DFT results

When AsMnPt (F-43m, cubic) is calculated with DFT-PBE, the maximum on-site magnetic moment is 3.77 μB, the net magnetization is 0.86 T, the absolute spin polarisation at the Fermi level is 78 % and the min(E$_{non}$-FM) − E$_{FM}$ is 126 meV per magnetic atom.
When Bi$_{2}$O$_{6}$TiZn (P4mm, tetragonal) is calculated with HSE06+D3, the computed smallest direct gap is 3.44 eV, the D$_{calc}$ is 8.02 g/cc and the energy relative to the most stable decomposition products is 67 meV/atom.
When RhSbSe (P2$_{1}$3, cubic) is calculated with r²SCAN+D4, the magnetic moment is 0.00 μB/atom.
When As$_{2}$S$_{3}$ (P31m, trigonal) is calculated with DFT-HSE06, the computed band gap is 2.06 eV. In experiments on As2S3 (amorphous), the optical gap is 2.28 eV (300 K, photon energy where absorption coefficient is 100 cm-1, optical absorption).
We ran DFT-r2SCAN on Ba(CN)2 (Pnma) and found that its volume is 19.0 Å3/atom.
When P$_{4}$V (C2/c, monoclinic) is calculated with r²SCAN+rVV10, the magnetic moment is 0.00 μB/atom.
When CaKNaSn (P4/nmm, tetragonal) is calculated with DFT-HSE06, the computed smallest direct gap is 1.24 eV.
When NaVSb (Pmma) is calculated with DFT-r2SCAN, the magnetic moment is 0.00 μB/atom.
We ran DFT-r2SCAN on Li$_{2}$MgO$_{4}$Si (I-42m, tetragonal) and found that its static dielectric constant κ is 5.6.
When F$_{6}$GaRbZr (Cmcm, orthorhombic) is calculated with DFT-r2SCAN, the D$_{calc}$ is 3.89 g/cc, the energy relative to the most stable decomposition products is 114 meV/atom and the cohesive energy E$_{c}$ is 4.92 eV per atom.
We ran DFT-r2SCAN on Sr3Ru2O7 (Ccce) (remark: the magnetic order is undecided) and found that its maximum on-site magnetic moment is 1.12 μB, its net magnetization is 0.30 T and its absolute spin polarisation at the Fermi level is 100 %.
We ran r²SCAN+rVV10 on CoCs$_{2}$F$_{6}$Li (P-3m1, trigonal) and found that its D$_{calc}$ is 4.67 g/cc, its energy relative to the most stable decomposition products is -32 meV/atom and its cohesive energy E$_{c}$ is 4.20 eV per atom.
When AlInNi$_{3}$Se$_{2}$ (R-3m, rhombohedral) is calculated with DFT-r2SCAN, the D$_{calc}$ is 6.99 g/cc, the cohesive energy E$_{c}$ is 3.88 eV per atom and the N(E$_{F}$) is 0.483 per eV per atom.
When Cr$_{2}$O$_{8}$Zr (P-3m1, trigonal) (no spin) is calculated with r²SCAN+rVV10, the volume is 13.7 Å3/atom.
When H$_{4}$Si (P2$_{1}$/c, monoclinic) is calculated with DFT-r2SCAN, the E$_{form}$ is 0.00 eV per atom.
When Rb2LiVI6 (C2/m) is calculated with r²SCAN+rVV10, the D$_{calc}$ is 4.40 g/cc, the energy relative to the most stable decomposition products is 5 meV/atom and the cohesive energy E$_{c}$ is 2.93 eV per atom.